Simulation summary

WC gives Cd2SnZnO4 in P2/m (at 16 GPa) an electronic density of states near the Fermi level (within about 0.2 eV) of 0.098 states/eV per atom.
DD-RSH-CAM predicts that HgInTeI in P3m1 (-0.8% biaxial strain in the (0001) plane) has a calculated lowest direct band-gap energy E_dir of 1.874 eV.
mBEEF gives Hf1 O6 Sr2 Ti1 in #123 an average volume per atom of 13.0 Å³/atom.
SevenNet-l3i5 (machine-learned potential) predicts that La2 Nb1 O8 Ta1 in #5 (remark: without LO-TO splitting) has an ω_max(Γ) of 773 cm^-1.
PBEsol predicts that PbCrF6 in I4/m has a lowest zone-centre optic mode frequency (negative when imaginary) of -32.24 cm^-1.
LDA predicts that Mo2 Pt2 Ta3 Ti1 in #107 has an average volume per atom of 15.8 Å³/atom.
r²SCAN+D3(BJ) predicts that C5H10N2O7P2 in #2 has a hole effective mass (harmonic mean over directions) of 3.652 m_0.
PBEsol gives monoclinic copper germanium sulfide (-2% biaxial strain parallel to (100)) a half-trace of the in-plane stress tensor (compression negative) of -3.480 GPa and a hole effective mass (harmonic mean over directions) of 0.330 m_0.